Calculated properties

* amorphous SiO2 with 4.1 OH per 100 Å² of surface, inhibitor layer of pyrrole (bound by pyrrole + OH* → C4H4N* + H2O), 1.45 nm² cell: rev-vdW-DF2//r2SCAN+rVV10 (remark: r2SCAN+rVV10 missed its lab check on layers' densities and losses; one patch of a glass that a learned potential made; the full layer is unfavourable at 200 °C and 100 Pa; the slab has a lower form; this layer may not form) differential reaction energy per molecule between coverages of 2.1 and 2.8 nm⁻² 0.73 eV, differential reaction energy per molecule between coverages of 2.8 and 3.4 nm⁻² 1.15 eV
* clean Cu(100), ordered monolayer of the alkyne C14H26 (R-C≡CH → RCC* + ½ H2, R = dodecyl): rev-vdW-DF2 (remark: not checked against measurements; a small difference, which magnifies errors) ΔE per added molecule (3.94 → 4.51 molecules/nm², ΔE < 0 favorable) -1.5 eV, ΔE per added molecule (4.51 → 5.26 molecules/nm², ΔE < 0 favorable) -2.0 eV
* clean Mo(110), inhibitor layer of bis(dimethylamino)dimethylsilane (bound by SiMe2(NMe2)2 → SiC6H17N2* + ½ H2), 1.54 nm² cell: optB88-vdW//r2SCAN+rVV10 (remark: r2SCAN+rVV10 missed its lab check on layers' densities and losses; the full layer is bonded otherwise than a lone molecule) differential reaction energy per molecule between coverages of 1.3 and 2 nm⁻² -0.72 eV
* clean W(110), ordered monolayer of the carboxylic acid C13H10O2 (R-COOH → RCOO* + ½ H2, R = biphenyl-4-yl): BEEF-vdW on rev-vdW-DF2 geometries (remark: not checked against measurements; a small difference, which magnifies errors; at one density or more, a carboxylate has bent over, and binds through its carbon too) ΔE per added molecule (3.54 → 4.04 molecules/nm², ΔE < 0 favorable) -4.7 eV
* HfO2(001) (monoclinic, clean surface), ordered monolayer of the alcohol C8H18O (R-OH → RO* + H*, R = octyl, H* on a surface anion): rev-vdW-DF2 (remark: not checked against measurements; a small difference, which magnifies errors) ΔE per added molecule (2.53 → 3.79 molecules/nm², ΔE < 0 favorable) -2.5 eV